First-principles data

Q: What does r2SCAN give for a sheet of W3Te2Se4?
A: The IP is 5.07 eV.

Q: What does HSE06@PBE give for a neutral Si antisite on the P site (site 1 of 3) in a sheet of silicon phosphide (SiP) (36 atoms per supercell) (remark: doubtful)?
A: The IP is 6.03 eV.

Q: What does PBE give for a (0001) film of Ba3GaN3 (about 8 Å thick (on the ordered crystal's own axes), with In for the outermost Ga)?
A: The IP is 3.03 eV.

Q: What does PBE0@PBE give for a (001)-oriented SnHfO4 surface (P21/c) (thickness t = 8.0 Å)?
A: The IP is 8.24 eV.

Q: What does revPBE give for the (001) surface of rutile HfO2 (P42/mnm) (8.1 Å film)?
A: The IP is 4.93 eV.

Task: estimate the HSE06@PBE result for a neutral Te vacancy (site 1 of 6) in a sheet of Bi3SbTe6 (20 atoms per supercell).
Answer: IP 4.87 eV

Q: What does vdW-DF2 give for a 2D sheet of Cr2I5Br (remark: doubtful)?
A: The IP is 5.70 eV.

Q: What does PBEsol give for a (100)-oriented AlIn2N3 surface (Cmc21) (thickness t = 10.2 Å)?
A: The IP is 5.28 eV.

Q: What does r2SCAN give for a Pb atom occupying an In lattice site in a sheet of GaInSe2 (substituted fraction x = 1/9) (remark: doubtful)?
A: The IP is 4.93 eV.

Q: What does TPSS give for a (001)-oriented monoclinic GaInO3 surface (C2/m) (thickness t = 11.8 Å)?
A: The IP is 6.53 eV.

Q: What does r2SCAN give for a sheet of Zn2PBr (R3m) (4 layers) (remark: doubtful)?
A: The IP is 3.91 eV.

Task: estimate the PBE result for a 2D sheet of Si5C3.
Answer: IP 4.84 eV

Q: What does HSE06+D3(BJ) give for a (11-20)-oriented CuPt-ordered In2SbAs surface (thickness t = 9.1 Å)?
A: The IP is 5.09 eV.

Task: estimate the PBEsol result for the (0001) surface of AlP (R-3m) (6.6 Å film).
Answer: IP 5.64 eV

Task: estimate the HSE06@PBE result for a (010)-oriented SnGeSi4 surface (Imm2) (slab thickness 4.0 Å, H-passivated).
Answer: IP 5.16 eV

Q: What does optB86b-vdW give for a 2D sheet of zinc tungstate (ZnWO4) (C2/c) (N = 2 layers)?
A: The IP is 7.78 eV.